Computed values

According to binary-encounter-Bethe (BEB) theory on Hartree-Fock orbitals with an ωB97M-V threshold, gaseous CF2BrCF2Br (name: 1,2-dibromotetrafluoroethane) (remark: not checked against measurements) has a rate coefficient for ionization by electron impact (Maxwell–Boltzmann distribution, k_BT_e = 2 eV) of 1.6e-16 m³/s, a rate coefficient for ionization by electron impact (Maxwell–Boltzmann distribution, k_BT_e = 3 eV) of 1.6e-15 m³/s, a rate coefficient for ionization by electron impact (Maxwell–Boltzmann distribution, k_BT_e = 5 eV) of 1.2e-14 m³/s and a rate coefficient for ionization by electron impact (Maxwell–Boltzmann distribution, k_BT_e = 10 eV) of 7.4e-14 m³/s.
At the binary-encounter-Bethe (BEB) theory on Hartree-Fock orbitals with an ωB97M-V threshold level, gaseous ReF3 (name: rhenium trifluoride) (remark: not checked against measurements; Hartree-Fock's electronic state may differ from DFT's) shows a rate coefficient for ionization by electron impact (Maxwell–Boltzmann distribution, k_BT_e = 2 eV) of 1.4e-16 m³/s, a rate coefficient for ionization by electron impact (Maxwell–Boltzmann distribution, k_BT_e = 3 eV) of 1e-15 m³/s, a rate coefficient for ionization by electron impact (Maxwell–Boltzmann distribution, k_BT_e = 5 eV) of 6.6e-15 m³/s and a rate coefficient for ionization by electron impact (Maxwell–Boltzmann distribution, k_BT_e = 10 eV) of 3.7e-14 m³/s.
According to binary-encounter-Bethe (BEB) theory on Hartree-Fock orbitals with an ωB97M-V threshold, gaseous GeMe3(O2CH) (name: (formato)trimethylgermane) (remark: not checked against measurements) has a rate coefficient for ionization by electron impact (Maxwell–Boltzmann distribution, k_BT_e = 2 eV) of 2.1e-16 m³/s, a rate coefficient for ionization by electron impact (Maxwell–Boltzmann distribution, k_BT_e = 3 eV) of 2.1e-15 m³/s, a rate coefficient for ionization by electron impact (Maxwell–Boltzmann distribution, k_BT_e = 5 eV) of 1.6e-14 m³/s and a rate coefficient for ionization by electron impact (Maxwell–Boltzmann distribution, k_BT_e = 10 eV) of 9.7e-14 m³/s.
At the binary-encounter-Bethe (BEB) theory on Hartree-Fock orbitals with an ωB97M-V threshold level, gaseous Ru(CO)3(PH3) (name: tricarbonyl(phosphine)ruthenium) (remark: not checked against measurements; Hartree-Fock's electronic state may differ from DFT's) shows a rate coefficient for ionization by electron impact (Maxwell–Boltzmann distribution, k_BT_e = 2 eV) of 7.5e-16 m³/s, a rate coefficient for ionization by electron impact (Maxwell–Boltzmann distribution, k_BT_e = 3 eV) of 4.5e-15 m³/s, a rate coefficient for ionization by electron impact (Maxwell–Boltzmann distribution, k_BT_e = 5 eV) of 2.4e-14 m³/s and a rate coefficient for ionization by electron impact (Maxwell–Boltzmann distribution, k_BT_e = 10 eV) of 1.2e-13 m³/s.
According to binary-encounter-Bethe (BEB) theory on Hartree-Fock orbitals with an ωB97M-V threshold, gaseous WF5(NHtBu) (name: (tert-butylamido)pentafluorotungsten) (remark: not checked against measurements; Hartree-Fock's electronic state may differ from DFT's) has a rate coefficient for ionization by electron impact (Maxwell–Boltzmann distribution, k_BT_e = 2 eV) of 1.2e-16 m³/s, a rate coefficient for ionization by electron impact (Maxwell–Boltzmann distribution, k_BT_e = 3 eV) of 1.4e-15 m³/s, a rate coefficient for ionization by electron impact (Maxwell–Boltzmann distribution, k_BT_e = 5 eV) of 1.2e-14 m³/s and a rate coefficient for ionization by electron impact (Maxwell–Boltzmann distribution, k_BT_e = 10 eV) of 8.9e-14 m³/s.
At the binary-encounter-Bethe (BEB) theory on Hartree-Fock orbitals with an ωB97M-V threshold level, gaseous Ru(iPrCp)2 (name: bis(isopropylcyclopentadienyl)ruthenium) (remark: not checked against measurements; Hartree-Fock's electronic state may differ from DFT's) shows a rate coefficient for ionization by electron impact (Maxwell–Boltzmann distribution, k_BT_e = 2 eV) of 2.5e-15 m³/s, a rate coefficient for ionization by electron impact (Maxwell–Boltzmann distribution, k_BT_e = 3 eV) of 1.4e-14 m³/s, a rate coefficient for ionization by electron impact (Maxwell–Boltzmann distribution, k_BT_e = 5 eV) of 6.9e-14 m³/s and a rate coefficient for ionization by electron impact (Maxwell–Boltzmann distribution, k_BT_e = 10 eV) of 3.2e-13 m³/s.
According to binary-encounter-Bethe (BEB) theory on Hartree-Fock orbitals with an ωB97M-V threshold, gaseous RuO2(OH)2 (name: dihydroxodioxoruthenium) (remark: not checked against measurements; its ionization threshold is unsure; Hartree-Fock's electronic state may differ from DFT's) has a rate coefficient for ionization by electron impact (Maxwell–Boltzmann distribution, k_BT_e = 2 eV) of 7.2e-17 m³/s, a rate coefficient for ionization by electron impact (Maxwell–Boltzmann distribution, k_BT_e = 3 eV) of 8e-16 m³/s, a rate coefficient for ionization by electron impact (Maxwell–Boltzmann distribution, k_BT_e = 5 eV) of 7e-15 m³/s and a rate coefficient for ionization by electron impact (Maxwell–Boltzmann distribution, k_BT_e = 10 eV) of 4.7e-14 m³/s.
According to binary-encounter-Bethe (BEB) theory on Hartree-Fock orbitals with an ωB97M-V threshold, gaseous HfF3 (name: hafnium trifluoride) (remark: not checked against measurements; Hartree-Fock's electronic state may differ from DFT's) has a rate coefficient for ionization by electron impact (Maxwell–Boltzmann distribution, k_BT_e = 2 eV) of 2.1e-16 m³/s, a rate coefficient for ionization by electron impact (Maxwell–Boltzmann distribution, k_BT_e = 3 eV) of 1.2e-15 m³/s, a rate coefficient for ionization by electron impact (Maxwell–Boltzmann distribution, k_BT_e = 5 eV) of 6.6e-15 m³/s and a rate coefficient for ionization by electron impact (Maxwell–Boltzmann distribution, k_BT_e = 10 eV) of 3.4e-14 m³/s.
At the binary-encounter-Bethe (BEB) theory on Hartree-Fock orbitals with an ωB97M-V threshold level, gaseous GeMe3(dmae) (name: (2-dimethylaminoethoxy)trimethylgermane) (remark: not checked against measurements) shows a rate coefficient for ionization by electron impact (Maxwell–Boltzmann distribution, k_BT_e = 2 eV) of 5.6e-16 m³/s, a rate coefficient for ionization by electron impact (Maxwell–Boltzmann distribution, k_BT_e = 3 eV) of 4.4e-15 m³/s, a rate coefficient for ionization by electron impact (Maxwell–Boltzmann distribution, k_BT_e = 5 eV) of 3e-14 m³/s and a rate coefficient for ionization by electron impact (Maxwell–Boltzmann distribution, k_BT_e = 10 eV) of 1.7e-13 m³/s.
At the binary-encounter-Bethe (BEB) theory on Hartree-Fock orbitals with an ωB97M-V threshold level, gaseous Si(CH2tBu)Cl3 (name: trichloro(neopentyl)silane) (remark: not checked against measurements) shows a rate coefficient for ionization by electron impact (Maxwell–Boltzmann distribution, k_BT_e = 2 eV) of 2.7e-16 m³/s, a rate coefficient for ionization by electron impact (Maxwell–Boltzmann distribution, k_BT_e = 3 eV) of 3e-15 m³/s, a rate coefficient for ionization by electron impact (Maxwell–Boltzmann distribution, k_BT_e = 5 eV) of 2.5e-14 m³/s and a rate coefficient for ionization by electron impact (Maxwell–Boltzmann distribution, k_BT_e = 10 eV) of 1.5e-13 m³/s.
At the binary-encounter-Bethe (BEB) theory on Hartree-Fock orbitals with an ωB97M-V threshold level, gaseous RuCl2Br2 (name: dibromodichlororuthenium) (remark: not checked against measurements; Hartree-Fock's electronic state may differ from DFT's) shows a rate coefficient for ionization by electron impact (Maxwell–Boltzmann distribution, k_BT_e = 2 eV) of 3.6e-16 m³/s, a rate coefficient for ionization by electron impact (Maxwell–Boltzmann distribution, k_BT_e = 3 eV) of 3.2e-15 m³/s, a rate coefficient for ionization by electron impact (Maxwell–Boltzmann distribution, k_BT_e = 5 eV) of 2.2e-14 m³/s and a rate coefficient for ionization by electron impact (Maxwell–Boltzmann distribution, k_BT_e = 10 eV) of 1.2e-13 m³/s.
At the binary-encounter-Bethe (BEB) theory on Hartree-Fock orbitals with an ωB97M-V threshold level, gaseous GeMe3(iPr) (name: isopropyltrimethylgermane) (remark: not checked against measurements) shows a rate coefficient for ionization by electron impact (Maxwell–Boltzmann distribution, k_BT_e = 2 eV) of 4.2e-16 m³/s, a rate coefficient for ionization by electron impact (Maxwell–Boltzmann distribution, k_BT_e = 3 eV) of 3.6e-15 m³/s, a rate coefficient for ionization by electron impact (Maxwell–Boltzmann distribution, k_BT_e = 5 eV) of 2.5e-14 m³/s and a rate coefficient for ionization by electron impact (Maxwell–Boltzmann distribution, k_BT_e = 10 eV) of 1.4e-13 m³/s.
At the binary-encounter-Bethe (BEB) theory on Hartree-Fock orbitals with an ωB97M-V threshold level, gaseous IrClBr2 (name: dibromochloroiridium) (remark: not checked against measurements; Hartree-Fock's electronic state may differ from DFT's) shows a rate coefficient for ionization by electron impact (Maxwell–Boltzmann distribution, k_BT_e = 2 eV) of 3.1e-16 m³/s, a rate coefficient for ionization by electron impact (Maxwell–Boltzmann distribution, k_BT_e = 3 eV) of 2.9e-15 m³/s, a rate coefficient for ionization by electron impact (Maxwell–Boltzmann distribution, k_BT_e = 5 eV) of 2e-14 m³/s and a rate coefficient for ionization by electron impact (Maxwell–Boltzmann distribution, k_BT_e = 10 eV) of 1.1e-13 m³/s.
At the binary-encounter-Bethe (BEB) theory on Hartree-Fock orbitals with an ωB97M-V threshold level, gaseous C5Me5 (name: pentamethylcyclopentadienyl radical) (remark: not checked against measurements) shows a rate coefficient for ionization by electron impact (Maxwell–Boltzmann distribution, k_BT_e = 2 eV) of 1e-15 m³/s, a rate coefficient for ionization by electron impact (Maxwell–Boltzmann distribution, k_BT_e = 3 eV) of 5.9e-15 m³/s, a rate coefficient for ionization by electron impact (Maxwell–Boltzmann distribution, k_BT_e = 5 eV) of 3.3e-14 m³/s and a rate coefficient for ionization by electron impact (Maxwell–Boltzmann distribution, k_BT_e = 10 eV) of 1.6e-13 m³/s.
At the binary-encounter-Bethe (BEB) theory on Hartree-Fock orbitals with an ωB97M-V threshold level, gaseous (SiCl3)2O (name: hexachlorodisiloxane) (remark: not checked against measurements) shows a rate coefficient for ionization by electron impact (Maxwell–Boltzmann distribution, k_BT_e = 2 eV) of 2.2e-16 m³/s, a rate coefficient for ionization by electron impact (Maxwell–Boltzmann distribution, k_BT_e = 3 eV) of 2.7e-15 m³/s, a rate coefficient for ionization by electron impact (Maxwell–Boltzmann distribution, k_BT_e = 5 eV) of 2.3e-14 m³/s and a rate coefficient for ionization by electron impact (Maxwell–Boltzmann distribution, k_BT_e = 10 eV) of 1.4e-13 m³/s.
According to binary-encounter-Bethe (BEB) theory on Hartree-Fock orbitals with an ωB97M-V threshold, gaseous MoCpH(CO)2 (name: dicarbonyl(cyclopentadienyl)hydridomolybdenum) (remark: not checked against measurements; Hartree-Fock's electronic state may differ from DFT's; a ground state's spin is unsure) has a rate coefficient for ionization by electron impact (Maxwell–Boltzmann distribution, k_BT_e = 2 eV) of 1.1e-15 m³/s, a rate coefficient for ionization by electron impact (Maxwell–Boltzmann distribution, k_BT_e = 3 eV) of 6.4e-15 m³/s, a rate coefficient for ionization by electron impact (Maxwell–Boltzmann distribution, k_BT_e = 5 eV) of 3.3e-14 m³/s and a rate coefficient for ionization by electron impact (Maxwell–Boltzmann distribution, k_BT_e = 10 eV) of 1.5e-13 m³/s.
According to binary-encounter-Bethe (BEB) theory on Hartree-Fock orbitals with an ωB97M-V threshold, gaseous ReO(OH) (name: hydroxooxorhenium) (remark: not checked against measurements; Hartree-Fock's electronic state may differ from DFT's) has a rate coefficient for ionization by electron impact (Maxwell–Boltzmann distribution, k_BT_e = 2 eV) of 2.6e-16 m³/s, a rate coefficient for ionization by electron impact (Maxwell–Boltzmann distribution, k_BT_e = 3 eV) of 1.8e-15 m³/s, a rate coefficient for ionization by electron impact (Maxwell–Boltzmann distribution, k_BT_e = 5 eV) of 1.1e-14 m³/s and a rate coefficient for ionization by electron impact (Maxwell–Boltzmann distribution, k_BT_e = 10 eV) of 5.4e-14 m³/s.
At the binary-encounter-Bethe (BEB) theory on Hartree-Fock orbitals with an ωB97M-V threshold level, gaseous ZnH(NH2) (name: amidohydridozinc) (remark: not checked against measurements) shows a rate coefficient for ionization by electron impact (Maxwell–Boltzmann distribution, k_BT_e = 2 eV) of 2.1e-16 m³/s, a rate coefficient for ionization by electron impact (Maxwell–Boltzmann distribution, k_BT_e = 3 eV) of 1.5e-15 m³/s, a rate coefficient for ionization by electron impact (Maxwell–Boltzmann distribution, k_BT_e = 5 eV) of 9e-15 m³/s and a rate coefficient for ionization by electron impact (Maxwell–Boltzmann distribution, k_BT_e = 10 eV) of 4.3e-14 m³/s.
According to binary-encounter-Bethe (BEB) theory on Hartree-Fock orbitals with an ωB97M-V threshold, gaseous GaCl (name: gallium monochloride) (remark: not checked against measurements) has a rate coefficient for ionization by electron impact (Maxwell–Boltzmann distribution, k_BT_e = 2 eV) of 2.2e-16 m³/s, a rate coefficient for ionization by electron impact (Maxwell–Boltzmann distribution, k_BT_e = 3 eV) of 1.8e-15 m³/s, a rate coefficient for ionization by electron impact (Maxwell–Boltzmann distribution, k_BT_e = 5 eV) of 1.1e-14 m³/s and a rate coefficient for ionization by electron impact (Maxwell–Boltzmann distribution, k_BT_e = 10 eV) of 5.2e-14 m³/s.
At the binary-encounter-Bethe (BEB) theory on Hartree-Fock orbitals with an ωB97M-V threshold level, gaseous GeF2(NH2) (name: amidodifluorogermanium) (remark: not checked against measurements) shows a rate coefficient for ionization by electron impact (Maxwell–Boltzmann distribution, k_BT_e = 2 eV) of 9.3e-17 m³/s, a rate coefficient for ionization by electron impact (Maxwell–Boltzmann distribution, k_BT_e = 3 eV) of 7.9e-16 m³/s, a rate coefficient for ionization by electron impact (Maxwell–Boltzmann distribution, k_BT_e = 5 eV) of 5.8e-15 m³/s and a rate coefficient for ionization by electron impact (Maxwell–Boltzmann distribution, k_BT_e = 10 eV) of 3.6e-14 m³/s.
At the binary-encounter-Bethe (BEB) theory on Hartree-Fock orbitals with an ωB97M-V threshold level, gaseous BH2(NEtMe) (name: (ethylmethylamino)borane) (remark: not checked against measurements) shows a rate coefficient for ionization by electron impact (Maxwell–Boltzmann distribution, k_BT_e = 2 eV) of 2.2e-16 m³/s, a rate coefficient for ionization by electron impact (Maxwell–Boltzmann distribution, k_BT_e = 3 eV) of 1.9e-15 m³/s, a rate coefficient for ionization by electron impact (Maxwell–Boltzmann distribution, k_BT_e = 5 eV) of 1.4e-14 m³/s and a rate coefficient for ionization by electron impact (Maxwell–Boltzmann distribution, k_BT_e = 10 eV) of 7.9e-14 m³/s.
At the binary-encounter-Bethe (BEB) theory on Hartree-Fock orbitals with an ωB97M-V threshold level, gaseous Zr(OH) (name: hydroxozirconium) (remark: not checked against measurements; Hartree-Fock's electronic state may differ from DFT's) shows a rate coefficient for ionization by electron impact (Maxwell–Boltzmann distribution, k_BT_e = 2 eV) of 2.5e-15 m³/s, a rate coefficient for ionization by electron impact (Maxwell–Boltzmann distribution, k_BT_e = 3 eV) of 9.5e-15 m³/s, a rate coefficient for ionization by electron impact (Maxwell–Boltzmann distribution, k_BT_e = 5 eV) of 3.2e-14 m³/s and a rate coefficient for ionization by electron impact (Maxwell–Boltzmann distribution, k_BT_e = 10 eV) of 9.5e-14 m³/s.
At the binary-encounter-Bethe (BEB) theory on Hartree-Fock orbitals with an ωB97M-V threshold level, gaseous Ga(MeCp)Me (name: methyl(methylcyclopentadienyl)gallium) (remark: not checked against measurements) shows a rate coefficient for ionization by electron impact (Maxwell–Boltzmann distribution, k_BT_e = 2 eV) of 1.3e-15 m³/s, a rate coefficient for ionization by electron impact (Maxwell–Boltzmann distribution, k_BT_e = 3 eV) of 6.9e-15 m³/s, a rate coefficient for ionization by electron impact (Maxwell–Boltzmann distribution, k_BT_e = 5 eV) of 3.4e-14 m³/s and a rate coefficient for ionization by electron impact (Maxwell–Boltzmann distribution, k_BT_e = 10 eV) of 1.5e-13 m³/s.
According to binary-encounter-Bethe (BEB) theory on Hartree-Fock orbitals with an ωB97M-V threshold, gaseous ZrCl(OMe) (name: chloro(methoxo)zirconium) (remark: not checked against measurements; its ionization threshold is unsure; Hartree-Fock's electronic state may differ from DFT's; a ground state's spin is unsure) has a rate coefficient for ionization by electron impact (Maxwell–Boltzmann distribution, k_BT_e = 2 eV) of 1.1e-15 m³/s, a rate coefficient for ionization by electron impact (Maxwell–Boltzmann distribution, k_BT_e = 3 eV) of 5.2e-15 m³/s, a rate coefficient for ionization by electron impact (Maxwell–Boltzmann distribution, k_BT_e = 5 eV) of 2.4e-14 m³/s and a rate coefficient for ionization by electron impact (Maxwell–Boltzmann distribution, k_BT_e = 10 eV) of 1e-13 m³/s.
At the binary-encounter-Bethe (BEB) theory on Hartree-Fock orbitals with an ωB97M-V threshold level, gaseous LiBr (name: lithium bromide) (remark: not checked against measurements) shows a rate coefficient for ionization by electron impact (Maxwell–Boltzmann distribution, k_BT_e = 2 eV) of 6.7e-16 m³/s, a rate coefficient for ionization by electron impact (Maxwell–Boltzmann distribution, k_BT_e = 3 eV) of 4.2e-15 m³/s, a rate coefficient for ionization by electron impact (Maxwell–Boltzmann distribution, k_BT_e = 5 eV) of 2e-14 m³/s and a rate coefficient for ionization by electron impact (Maxwell–Boltzmann distribution, k_BT_e = 10 eV) of 7.7e-14 m³/s.
According to binary-encounter-Bethe (BEB) theory on Hartree-Fock orbitals with an ωB97M-V threshold, gaseous MoF2Cl3 (name: trichlorodifluoromolybdenum) (remark: not checked against measurements; its ionization threshold is unsure; Hartree-Fock's electronic state may differ from DFT's) has a rate coefficient for ionization by electron impact (Maxwell–Boltzmann distribution, k_BT_e = 2 eV) of 2e-16 m³/s, a rate coefficient for ionization by electron impact (Maxwell–Boltzmann distribution, k_BT_e = 3 eV) of 1.9e-15 m³/s, a rate coefficient for ionization by electron impact (Maxwell–Boltzmann distribution, k_BT_e = 5 eV) of 1.4e-14 m³/s and a rate coefficient for ionization by electron impact (Maxwell–Boltzmann distribution, k_BT_e = 10 eV) of 8.5e-14 m³/s.
At the binary-encounter-Bethe (BEB) theory on Hartree-Fock orbitals with an ωB97M-V threshold level, gaseous SnCp(OH) (name: (cyclopentadienyl)(hydroxo)tin) (remark: not checked against measurements) shows a rate coefficient for ionization by electron impact (Maxwell–Boltzmann distribution, k_BT_e = 2 eV) of 9.1e-16 m³/s, a rate coefficient for ionization by electron impact (Maxwell–Boltzmann distribution, k_BT_e = 3 eV) of 5.6e-15 m³/s, a rate coefficient for ionization by electron impact (Maxwell–Boltzmann distribution, k_BT_e = 5 eV) of 2.9e-14 m³/s and a rate coefficient for ionization by electron impact (Maxwell–Boltzmann distribution, k_BT_e = 10 eV) of 1.3e-13 m³/s.
At the binary-encounter-Bethe (BEB) theory on Hartree-Fock orbitals with an ωB97M-V threshold level, gaseous Pd(OAc) (name: (acetato)palladium) (remark: not checked against measurements; its ionization threshold is unsure; Hartree-Fock's electronic state may differ from DFT's) shows a rate coefficient for ionization by electron impact (Maxwell–Boltzmann distribution, k_BT_e = 2 eV) of 2.4e-16 m³/s, a rate coefficient for ionization by electron impact (Maxwell–Boltzmann distribution, k_BT_e = 3 eV) of 2.1e-15 m³/s, a rate coefficient for ionization by electron impact (Maxwell–Boltzmann distribution, k_BT_e = 5 eV) of 1.4e-14 m³/s and a rate coefficient for ionization by electron impact (Maxwell–Boltzmann distribution, k_BT_e = 10 eV) of 7.8e-14 m³/s.
According to binary-encounter-Bethe (BEB) theory on Hartree-Fock orbitals with an ωB97M-V threshold, gaseous NHBr (name: bromohydridonitrogen) (remark: not checked against measurements) has a rate coefficient for ionization by electron impact (Maxwell–Boltzmann distribution, k_BT_e = 2 eV) of 1.4e-16 m³/s, a rate coefficient for ionization by electron impact (Maxwell–Boltzmann distribution, k_BT_e = 3 eV) of 1.2e-15 m³/s, a rate coefficient for ionization by electron impact (Maxwell–Boltzmann distribution, k_BT_e = 5 eV) of 8e-15 m³/s and a rate coefficient for ionization by electron impact (Maxwell–Boltzmann distribution, k_BT_e = 10 eV) of 4.2e-14 m³/s.
According to binary-encounter-Bethe (BEB) theory on Hartree-Fock orbitals with an ωB97M-V threshold, gaseous GaH3(PH3) (name: trihydrido(phosphine)gallium) (remark: not checked against measurements) has a rate coefficient for ionization by electron impact (Maxwell–Boltzmann distribution, k_BT_e = 2 eV) of 3e-16 m³/s, a rate coefficient for ionization by electron impact (Maxwell–Boltzmann distribution, k_BT_e = 3 eV) of 2.4e-15 m³/s, a rate coefficient for ionization by electron impact (Maxwell–Boltzmann distribution, k_BT_e = 5 eV) of 1.5e-14 m³/s and a rate coefficient for ionization by electron impact (Maxwell–Boltzmann distribution, k_BT_e = 10 eV) of 7.1e-14 m³/s.
According to binary-encounter-Bethe (BEB) theory on Hartree-Fock orbitals with an ωB97M-V threshold, gaseous WCl2 (name: tungsten dichloride) (remark: not checked against measurements; Hartree-Fock's electronic state may differ from DFT's; a ground state's spin is unsure) has a rate coefficient for ionization by electron impact (Maxwell–Boltzmann distribution, k_BT_e = 2 eV) of 3.5e-16 m³/s, a rate coefficient for ionization by electron impact (Maxwell–Boltzmann distribution, k_BT_e = 3 eV) of 2.7e-15 m³/s, a rate coefficient for ionization by electron impact (Maxwell–Boltzmann distribution, k_BT_e = 5 eV) of 1.7e-14 m³/s and a rate coefficient for ionization by electron impact (Maxwell–Boltzmann distribution, k_BT_e = 10 eV) of 8.5e-14 m³/s.
At the binary-encounter-Bethe (BEB) theory on Hartree-Fock orbitals with an ωB97M-V threshold level, gaseous SbEtCl2 (name: dichloro(ethyl)antimony) (remark: not checked against measurements) shows a rate coefficient for ionization by electron impact (Maxwell–Boltzmann distribution, k_BT_e = 2 eV) of 3.7e-16 m³/s, a rate coefficient for ionization by electron impact (Maxwell–Boltzmann distribution, k_BT_e = 3 eV) of 3.1e-15 m³/s, a rate coefficient for ionization by electron impact (Maxwell–Boltzmann distribution, k_BT_e = 5 eV) of 2.1e-14 m³/s and a rate coefficient for ionization by electron impact (Maxwell–Boltzmann distribution, k_BT_e = 10 eV) of 1.1e-13 m³/s.